Computed values

- Mo5Ge3 (space group I4/mcm): G0W0@r2SCAN hot-electron lifetime at 2 eV (G0W0) 5.3 fs, G0W0 electron inelastic scattering length at 2 eV 1.2 nm, G0W0 electron inelastic scattering length at 5 eV 0.6 nm, G0W0 quasiparticle lifetime of holes 2 eV below the Fermi level 7.7 fs, inelastic mean free path (IMFP) of 2 eV holes from G₀W₀ 1.7 nm